DFT results

## hexagonal Sc2BiTe (P-6m2)
r2SCAN+rVV10 results
magnetization M: 0.00 μB per atom